Calculated properties

We ran RPBE//r2SCAN+rVV10 on NH3 adsorbed on a full inhibitor layer of acetylacetone (enol) (bound by Hacac → C5H7O2* + ½ H2; 2.5 per nm²) on bare Ru(0001) slab (cell footprint 1.57 nm²) (remark: r2SCAN+rVV10 missed its lab check on layers' densities and losses) and found that its energy of molecular adsorption, with negative values meaning bound is 0.32 eV.

When butanethiol adsorbed on SiO2 (amorphous, Si-CH3 surface density 4.1/nm²) (cell footprint 1.45 nm²) is calculated with rev-vdW-DF2//r2SCAN+rVV10 (remark: not checked against measurements; one patch of a glass that a learned potential made; the slab may have a lower form), the energy of molecular adsorption, with negative values meaning bound is -0.56 eV.

We ran optB88-vdW//r2SCAN+rVV10 on HfCl4 adsorbed on a full inhibitor layer of (dimethylamino)trimethylsilane (bound by SiMe3(NMe2) + H* → SiC3H9* + C2H7N; 2.7 per nm²), less one molecule per cell, on amorphous Al2O3 with 7.2 OH per nm² (1.11 nm² cell) (remark: not checked against measurements; one patch of a glass that a learned potential made; the slab has a lower form) and found that its energy of molecular adsorption, with negative values meaning bound is -1.89 eV.

We ran rev-vdW-DF2//r2SCAN+rVV10 on bis(ethylcyclopentadienyl)ruthenium adsorbed on a full inhibitor layer of acetylacetone (enol) (bound by Hacac + NH2* → C5H7O2* + NH3; 3.4 per nm²) on a-Si3N4 surface bearing 4.3 NH2 groups and 4.3 NH groups per nm² (cell footprint 1.16 nm²) (remark: not checked against measurements; one patch of a glass that a learned potential made; the slab has a lower form) and found that its energy of molecular adsorption, with negative values meaning bound is -0.67 eV.

When bis(cyclopentadienyl)ruthenium adsorbed on bare Mo(110) slab (cell footprint 1.12 nm²) is calculated with r2SCAN+rVV10 (remark: crowded by its periodic images; the adsorbed molecule has a nearly broken bond), the energy of molecular adsorption, with negative values meaning bound is -3.90 eV.

We ran RPBE//r2SCAN+rVV10 on CF3COOH adsorbed on bare W(110) slab (cell footprint 1.13 nm²) (remark: not checked against measurements) and found that its energy of molecular adsorption, with negative values meaning bound is -0.88 eV.

When MoOF4 adsorbed on TiN(111) surface with a full O monolayer at bulk-continuation N sites, one in three O present as O-H (cell footprint 0.93 nm²) is calculated with RPBE//r2SCAN+rVV10 (remark: not checked against measurements; crowded by its periodic images; the adsorbed molecule is an ion), the energy of molecular adsorption, with negative values meaning bound is -0.49 eV.

When RuO4 adsorbed on a full inhibitor layer of 3-hexyne (bound by hexyne → C6H9* + ½ H2; 2.7 per nm²) on bare Cu(111) slab (cell footprint 1.48 nm²) is calculated with rev-vdW-DF2//r2SCAN+rVV10 (remark: not checked against measurements; the inhibitors move aside, over an unknown barrier), the energy of molecular adsorption, with negative values meaning bound is -2.53 eV.